DFT results

r2SCAN+rVV10 run on polar orthorhombic (Pca21) ZrO2 with Mo on 6.25% of the cation sites and compensating vacancies on 3.12% of the cation sites, stress-free, one quasi-random Zr29Mo2O64 cell finished: volume per cation site = 33.72 Å³, mean polar displacement of the anions from their fluorite sites = 0.294 Å
B2GP-PLYP-D3(BJ)//ωB97X-D3(BJ) run on gas-phase dissociative ionization e⁻ + AlCl2(dmp) → AlCl(dmp) + Cl⁺ + 2 e⁻, dmp: 3-dimethylaminopropyl (remark: not checked against measurements) finished: thermochemical threshold energy at 0 K = 18.29 eV
r2SCAN+rVV10 run on H2O adsorbed on bare Au(111), coverage 0.86 per nm², intact (remark: the real surface's reconstruction is left out) finished: net Bader charge on the adsorbate = 0.04 e, work function change on adsorption = -0.24 eV
LAK on r2SCAN geometries run on In-Ga-Zn oxide (amorphous, 1:1:2 metal atomic ratio), H atom (of a hydroxyl; nearest O at 0.971 and 2.15 Å; its O has Zn at 2.03 Å (which has 4 O), Zn at 2.17 Å (3 O), In at 2.22 Å (6 O)) at interstitial H (charge -1; as a hydroxyl; nearest metals Zn at 2.3 Å, Zn at 2.4 Å, In at 2.5 Å, Zn at 2.8 Å and Zn at 3.1 Å) (remark: such values missed their lab check, which had only other elements; a learned potential made the glass; metals trap two of the electrons, and in HSE06 such forms are almost never as stable as charge +1) finished: quadrupole coupling C_Q of ²H = 0.286 MHz, field-gradient asymmetry η = 0.03